Computed values

H diffusion along the Σ5 (001) twist grain boundary in bcc Mo / DFT-r2SCAN (remark: this method missed its lab check) / solute segregation energy from the preferred site in bulk molybdenum (negative for binding): -0.91 eV